r2SCAN+U gives CrF3 (chromium fluoride) in Fddd a weak magnetic polarization (μ0M) of 3.0 mT.
r2SCAN+U predicts that LuCrO3 in Pnma has a weak magnetic polarization (μ0M) of 23.7 mT.
r2SCAN meta-GGA gives NaRuO3 (sodium ruthenium oxide) in Pnma a weak magnetic polarization (μ0M) of 1.1 mT.
r2SCAN+U gives MoF3 (molybdenum fluoride) in R-3c a weak magnetic polarization (μ0M) of 66.7 mT.
r2SCAN+U gives MnTiO3-II a weak magnetic polarization (μ0M) of 1.3 mT.